Computed values

HSE06-D3(BJ)//r2SCAN+rVV10 with a CCSD(T) cluster correction run on low-cristobalite SiO₂(101) surface with 4.9 F per 100 Å², etch step (*O)SiF3 + HF(g) + HF(g) → *OH + HF(g) + SiF4(g) (HF breaking the last Si-O back bond, with a second HF as the proton's relay; once the site has reacted with 2 HF), 1.63 nm² surface cell (remark: r2SCAN+rVV10 missed its lab check on barriers; a lower adsorbed state, with the proton already passed, may exist) finished: activation barrier (from the adsorbed state) = 1.56 eV
rev-vdW-DF2//r2SCAN+rVV10 run on bare (100) face of TiN, reaction [C4H9O3P]H* + MoOCl4 → [C4H9O3P]MoOCl3* + HCl at a full inhibitor layer of butylphosphonic acid (bound by BuPO3H2 → PC4H10O3* + ½ H2; 5.6 per nm²), 1.78 nm² supercell (remark: not checked against measurements; from a constrained structure, not a true saddle; its electronic state is in doubt; the adsorbed precursor is ionized, so this holds only at about one per cell) finished: activation barrier (from the adsorbed state) = 6.48 eV
rev-vdW-DF2//r2SCAN+rVV10 run on otherwise clean Si0.5Ge0.5(001)-2×1, strained to the lattice of Si (−2.0%), reaction CH2* → CH* + H* (decomposition of an adsorbed fragment; the group's H moves to a surface Si atom that is two bonds from its site) bridging the two atoms of one dimer (Si and Si), 2.36 nm² cell (remark: r2SCAN+rVV10 missed its lab check on barriers; one random arrangement of the alloy) finished: activation barrier = 2.07 eV, reverse barrier = 1.73 eV
ωB97M-V//r2SCAN+rVV10 with a CCSD(T) cluster correction run on Si(111), with one H on each top Si atom, etch step (*Si)3SiH + H2O(g) → (*Si)2SiH(OH) + *SiH (H2O breaking the Si-Si back bond), 1.15 nm² cell (remark: r2SCAN+rVV10 missed its lab check on barriers) finished: activation barrier (from the adsorbed state) = 2.05 eV, transition-state energy (relative to the separated reactants) = 1.94 eV, reverse barrier = 1.77 eV, overall barrier (largest rise from any state to a later one) = 2.05 eV
rev-vdW-DF2//r2SCAN+rVV10 run on clean α-Al₂O₃(0001), etch step Cl2(g) → Cl (on 1 Al) + Cl (on 1 O) (Cl2 breaking its Cl-Cl bond), 1.37 nm² surface cell (remark: not checked against measurements) finished: activation barrier (from the adsorbed state) = 0.40 eV, transition-state energy (relative to the separated reactants) = -0.23 eV, reverse barrier = 0.53 eV
optB88-vdW//r2SCAN+rVV10 run on OH-terminated amorphous HfO₂ (6.7 OH nm⁻²), reaction O-H* + HfCpCl3 → O-HfCl3* + CpH (HfCpCl3 = trichloro(cyclopentadienyl)hafnium), 1.19 nm² supercell (remark: r2SCAN+rVV10 missed its lab check on barriers; one patch of a glass that a learned potential made) finished: activation barrier (from the adsorbed state) = 1.03 eV, transition-state energy (relative to the separated reactants) = -1.17 eV
RPBE//r2SCAN+rVV10 run on β-Si3N4(0001) with 6.0 NH2 and 6.0 NH per nm², etch step (*N)SiF3 + PF5(g) → *N(PF4) + SiF4(g) (PF5 breaking the last Si-N back bond; once the site has reacted with 2 HF; the site also has a dative bond), 1.50 nm² cell (remark: r2SCAN+rVV10 missed its lab check on barriers; a higher saddle may lie on the way; other bonds change too; the reference surface relaxed to a lower form) finished: activation barrier (from the adsorbed state) = 2.41 eV, transition-state energy (relative to the separated reactants) = 2.66 eV, overall barrier (largest rise from any state to a later one, desorption included) = 2.66 eV
r2SCAN+rVV10 run on hydroxylated m-ZrO₂(-111) with 4.5 bridging OH/nm², reaction O-H* + MoOCl4 → O-MoOCl3* + HCl, 1.33 nm² supercell (remark: this method missed its lab check on barriers; a lower path may exist; includes a rearrangement of the surface) finished: activation barrier (from the adsorbed state) = 0.43 eV
RPBE//r2SCAN+rVV10 run on clean (0001) facet of Ru, reaction thiophene → C4H3S* + H* (by C-H scission), 1.01 nm² supercell (remark: r2SCAN+rVV10 missed its lab check on barriers) finished: activation barrier (from the adsorbed state) = 0.90 eV, transition-state energy (relative to the separated reactants) = -0.14 eV
rev-vdW-DF2//r2SCAN+rVV10 run on clean (111) facet of Cu, reaction C2H5O* + H2O → EtOH + OH* at a full inhibitor layer of ethanol (bound by EtOH → C2H5O* + ½ H2; 4.7 per nm²), 1.48 nm² supercell (remark: r2SCAN+rVV10 missed its lab check on layers' densities and losses; includes a rearrangement of the surface) finished: activation barrier (from the adsorbed state) = 0.32 eV